{"formula": "O-covered Ir(111) (0.25 ML, fcc sites, 2×2)", "case": "surface Ir atom (bonded to O and 9 Ir, and to N of the adsorbate; 1.1 Å below the adsorbate-free surface's top heavy atom; one of 2 alike) beside adsorbed atomic N, adsorbate coverage of 0.98 per nm²", "xc": "r2SCAN ΔSCF on r2SCAN+rVV10 geometries", "Ir 4f7/2 core-level binding energy relative to E_F (calibrated against one experimental peak) [eV]": 60.99, "Ir 4f7/2 binding energy shift relative to the substrate peak [eV]": 0.18, "Ir 4f7/2 core-level shift excluding final-state screening, relative to the same line of the substrate [eV]": 0.10, "final-state contribution to the Ir 4f7/2 core-level shift relative to the substrate peak [eV]": 0.08}